First-principles data

Ga2 Mg2 S2 Se3, two-dimensional structure / DFT (PBEsol) / EA 4.02 eV
Ge6 In1 Te8 (R-3, No. 148), two-dimensional structure, 1 ML / r2SCAN+rVV10 / work function φ 5.17 eV
As1 F5 Fr2 O1 (I4mm, No. 107) / DFT (PBEsol) / lowest zone-center optical phonon frequency (negative if imaginary) 42.57 cm⁻¹
Ca1 Y2 Zn2, slab model of the (100) surface, ~12 Å thick, indexed on the ordered crystal's axes, outermost Y replaced by Sc / r2SCAN meta-GGA / computed energy band gap 0.00 eV
Pt2 Se3 (C2/m, No. 12), neutral Se vacancy defect (Vac_Se) (site 2 of 3), Se-rich case, periodic cell with 30 atoms / r2SCAN-L (remark: doubtful: it includes the strain energy of another functional's geometry) / E_f 1.72 eV
Cd8SSe2Te5 (Pmm2), neutral Cd vacancy (next to 2 Se and 2 Te), 32-atom cell, from the pure elements / MACE-MPA-0 (machine-learned potential) / E_f 1.80 eV
Pb4CdSTe4 (C2/m), neutral Te-on-Pb antisite (next to 3 S and 3 Te), 30-atom cell / revPBE0 / computed maximum bandgap in the neighbourhood of the Fermi energy 1.318 eV / computed HOMO-LUMO gap 1.318 eV
TaSiC2 (P-4m2), neutral Si vacancy, 32-atom cell / DFT (PBEsol) / average DOS within approximately ±0.4 eV of the Fermi level 0.327 states/eV per atom
Be2 S1 Te3 Zn2 (Cm, No. 8) / DFT-LDA / electron band mass 0.35 mₑ
Ba1 Bi1 Br1 Ca1 (R-3m, No. 166) / PET-MAD-S 1.6 (machine-learned potential) / enthalpy of formation -1.73 eV atom⁻¹
Ca2AgZn4Ge3 (P-4m2), neutral Ca vacancy, 30-atom cell / HSE06 hybrid DFT / average DOS within approximately ±0.4 eV of the Fermi level 0.248 states/eV per atom
Cd1 Ge1 In2 N4 (I-42m, No. 121) / M11 / computed maximum bandgap in the neighbourhood of the Fermi energy 6.281 eV / computed HOMO-LUMO gap 6.281 eV
LuSn2 (Cmcm), (001) surface, 4.3 Å film / PET-MAD-S 1.6 (machine-learned potential) / surface energy γ 0.83 J m-2
Cr1 F6 Mg1 (R-3, No. 148), Fe atom occupying a Cr lattice site (Fe_Cr), 1 out of 4 / r2SCAN meta-GGA / lattice parameter along the a axis 5.016 Å / lattice parameter c 13.22 Å / average bond length at the dopant site (6 nearest neighbors) 1.850 Å / relative change in volume per atom -0.126 %
Na1 P1 Se3 (C2/m, No. 12), (010) face, t_film = 7.7 Å / SevenNet-0 (machine-learned potential) / surface energy γ 0.08 J m-2
La1 Pd6 Sc1 (P4/mmm, No. 123), In atom occupying a Pd lattice site (In_Pd) (next to 8 Pd and 4 Sc), 1 out of 24 / optB88-vdW (remark: doubtful: it includes the strain energy of another functional's geometry) / ΔE_sub -0.68 eV
perovskite SrHfS3 (Pnma, No. 62), (100) face, t_film = 7.0 Å / r2SCAN+D3(BJ)+SOC / surface energy γ 0.79 J m-2
Ir1 La2 Ni4 Sb3 (P-4m2, No. 115), Sn atom occupying a Sb lattice site (Sn_Sb) (4-fold site), dopant: Sn, 8.33% / SOGGA / average DOS within approximately ±0.4 eV of the Fermi level 0.870 states/eV per atom
Mg1 O3 Pt1 (R3c, No. 161), (11-20) face, t_film = 10.3 Å / BEEF-vdW / EA 6.21 eV
C1 Rh1 Ti2 (R-3m, No. 166), N atom occupying a C lattice site (N_C), 1 out of 7 / PET-OMat-S (machine-learned potential) / ΔE_sub -2.01 eV
As1 Hg14 Te15 Zn2 (Cm, No. 8) / HSE06 hybrid DFT / computed HOMO-LUMO gap 0.000 eV
FeRhAl2 (P4/mmm), (110) surface, 8.2 Å film / optB88-vdW (remark: doubtful: it includes the strain energy of another functional's geometry) / surface energy γ 2.22 J m-2
In1 Mg1 Rh1 Zr1 (F-43m, No. 216), (110) face, t_film = 7.0 Å / r2SCAN+SOC / surface energy γ 1.44 J m-2
S6 Se2 Sn3 Ti1 (C2, No. 5), Te atom occupying a Se lattice site (Te_Se), 1 out of 4 / r2SCAN+SOC (remark: doubtful: it includes the strain energy of another functional's geometry) / ΔE_sub 0.63 eV
Al1 Cu2 Eu1 (C2/m, No. 12) / PET-OMat-S (machine-learned potential) / mean atomic volume 19.9 Å^3/atom
ε-FeSi, As atom occupying a Si lattice site (As_Si), 1 out of 16 / DFT (PBEsol) / total spin moment per cell 1 μ_B / largest local magnetic moment (spin contribution) 0.095 μ_B
A15 V3Pt / r2SCAN+rVV10 / average DOS within approximately ±0.4 eV of the Fermi level 1.140 states/eV per atom
Au2 Mg1 Rb2 Te4 Zn1 (C222, No. 21) / HSE06 hybrid DFT / average distance between Zn and its 4 nearest neighbours 2.713 Å
Ga3 O2 Sc9 (P-3m1, No. 164), Pb atom occupying a Ga lattice site (Pb_Ga) (site 2 of 2), 1 out of 6 / PET-MAD-S 1.6 (machine-learned potential) / ΔE_sub 0.42 eV
Ba2 O7 P1 V1 (Cm, No. 8), neutral Ba self-interstitial (Ba_i), simulation box of 33 atoms / evGW0@r2SCAN (remark: doubtful) / computed maximum bandgap in the neighbourhood of the Fermi energy 3.459 eV
Ir1 La3 Pd2 Sn3 (P-62m, No. 189), neutral antisite Pd on the La sublattice (Pd_La), simulation box of 27 atoms / r2SCAN-L / average DOS within approximately ±0.4 eV of the Fermi level 0.534 states/eV per atom
Nb13 Ti3 (Amm2, No. 38), Sc atom occupying a Nb lattice site (Sc_Nb) (site 3 of 7), 1 out of 26 / DFT (PBEsol) / ΔE_sub 0.47 eV